At the r2SCAN meta-GGA level, In impurity in ruthenium monosilicide (space group Pm-3m) (element-rich limits at μi = μi(pure element) or where a vacancy formation energy reaches zero, other compounds neglected) (remark: this method missed its lab check; may not be converged with the cell's size; this route is in doubt) shows an equilibrium activation energy for diffusion by the Ru vacancy mechanism, relative to its most stable site (Ru-rich limit) of 6.92 eV and an activation energy for Ru-vacancy-mediated diffusion at equilibrium under Si-rich conditions, referenced to the most stable site of 6.11 eV.